Hf$_{2}$RuRh in Fm-3m, palladium-for-rhodium substitution ($\mathrm{Pd_{Rh}}$), 1/8 substitution by DFT-r2SCAN → a-axis lattice constant 6.491 Å, average nearest-neighbor distance at the 8-coordinate dopant site 2.819 Å, ΔV$_{atom}$/V$_{atom}$ 0.350 %
delafossite LaCuO$_{2}$ in R-3m, tellurium-for-copper substitution ($\mathrm{Te_{Cu}}$), doped with 25% tellurium by DFT-r2SCAN → a-axis lattice constant 3.870 Å, unit cell dimension c 17.37 Å, average nearest-neighbor distance at the 2-coordinate dopant site 2.134 Å, ΔV$_{atom}$/V$_{atom}$ 3.797 %